First-principles data

compound & symmetry & case & theory & remark & result \\
\hline
Hf$_{3}$ZrCN & Amm2, #38 & - & r²SCAN & - & electronic density of states near the Fermi level (within about 0.2 eV) 0.433 states/eV per atom \\
Ti$_{2}$CN & R$\bar{3}$m, #166 & (10$\bar{1}$0) face, t$_{film}$ = 3.5 Å & GGA-PBEsol & - & γ$_{surf}$ 3.0 J/m^2 \\
B1 CsBr & - & (001) face, t$_{film}$ = 14.4 Å & r²SCAN & doubtful: it includes the strain energy of another functional's geometry & γ$_{surf}$ 0.1 J/m^2 \\
FeCoNi & P3m1 & neutral Co-on-Fe antisite, 27-atom cell & GGA-PBE & - & average outward relaxation of the first-neighbor shell around the defect -0.009 Å; maximum host-atom displacement Δr$_{max}$ 0.013 Å \\